DFT (r2SCAN) run on Mg4LaZn [Pmma], neutral Mg-on-Zn antisite, 24-atom cell, from the pure elements finished: defect formation enthalpy ΔH_f = 0.8 eV